Simulation summary

Within PBEsol, In5Ga2PSb6 in No. 160 (-1% (0001) biaxial strain) is found to have a strain-induced change in total energy of 1.996 meV atom⁻¹ and an avg. in-plane stress (+ = tension) of -0.998 GPa.
Within MACE-MPA-0 (machine-learned potential), Fe3As in No. 221 is found to have an E_f of 0.01 eV atom⁻¹.
Within PET-OMAD-S (machine-learned potential), HfZr3Ti3Al in No. 156 is found to have an E_f of -0.07 eV atom⁻¹.
ZnHfNbC in No. 10 was studied in PBEsol, where its density of states N(E) averaged over approximately E_F ± 0.2 eV equals 0.571 states/eV per atom.